Calculated properties

At the r2SCAN meta-GGA level, TiTaW2 (space group No. 216) shows a mean Ti Bader volume of 10.0 Å³, a mean Ta Bader volume of 16.3 Å³ and a mean W Bader volume of 19.6 Å³. According to r2SCAN meta-GGA, SrAl2O4 (space group C2) has a mean Sr Bader volume of 18.0 Å³, a mean Al Bader volume of 3.5 Å³ and a mean O Bader volume of 17.9 Å³. At the r2SCAN meta-GGA level, BaCaGa4 (space group No. 44) shows a mean Ba Bader volume of 26.6 Å³, a mean Ca Bader volume of 15.6 Å³ and a mean Ga Bader volume of 24.9 Å³. According to r2SCAN meta-GGA, EuHg2In (space group No. 225) has a mean Eu Bader volume of 19.8 Å³, a mean Hg Bader volume of 28.2 Å³ and a mean In Bader volume of 24.9 Å³. At the r2SCAN meta-GGA level, AgGaSn (space group Imm2) shows a mean Ag Bader volume of 19.3 Å³, a mean Ga Bader volume of 19.3 Å³ and a mean Sn Bader volume of 26.6 Å³. At the r2SCAN meta-GGA level, Mg4Pd (space group I41/a) shows a mean Mg Bader volume of 10.8 Å³ and a mean Pd Bader volume of 50.0 Å³. According to r2SCAN meta-GGA, Sr2MnPd4Ge3 (space group No. 115) has a mean Sr Bader volume of 18.1 Å³, a mean Mn Bader volume of 14.7 Å³, a mean Pd Bader volume of 22.2 Å³ and a mean Ge Bader volume of 19.4 Å³. According to r2SCAN meta-GGA, Mn2NiGaC (space group No. 123) has a mean Mn Bader volume of 10.7 Å³, a mean Ni Bader volume of 11.5 Å³, a mean Ga Bader volume of 16.1 Å³ and a mean C Bader volume of 9.2 Å³. At the r2SCAN+rVV10 level, C12H12AgNO3S (space group No. 4) shows a mean Ag Bader volume of 20.4 Å³, a mean C Bader volume of 10.5 Å³, a mean O Bader volume of 16.3 Å³, a mean N Bader volume of 13.0 Å³, a mean H Bader volume of 6.2 Å³ and a mean S Bader volume of 5.1 Å³. At the r2SCAN+U level, TlPb2NpCl8 (space group No. 10) shows a mean Tl Bader volume of 32.4 Å³, a mean Pb Bader volume of 25.5 Å³, a mean Np Bader volume of 21.4 Å³ and a mean Cl Bader volume of 35.2 Å³. At the r2SCAN meta-GGA level, Sr2YPd4Ga3 (space group No. 115) shows a mean Sr Bader volume of 19.1 Å³, a mean Y Bader volume of 16.7 Å³, a mean Pd Bader volume of 25.4 Å³ and a mean Ga Bader volume of 19.4 Å³. At the r2SCAN+U level, RbK2CeBr6 (space group No. 14) shows a mean Rb Bader volume of 29.2 Å³, a mean K Bader volume of 23.4 Å³, a mean Ce Bader volume of 21.0 Å³ and a mean Br Bader volume of 46.2 Å³.